Simulation summary

- BAlAsSb (R3m): HSE06@PBE calculated smallest direct gap 1.898 eV
- ordered Cd$_{0.5}$Mg$_{0.5}$S$_{0.5}$Se$_{0.5}$ (P3m1, #156): PBE calculated smallest direct gap 1.294 eV
- GeSi7 (P3m1): HSEsol calculated smallest direct gap 1.481 eV
- rocksalt InN (Fm$\bar{3}$m, #225), at the lattice parameters of ZrN: LDA calculated smallest direct gap 1.235 eV [lab value: unstrained InN (P63mc): band gap = 0.7 eV (approximate)]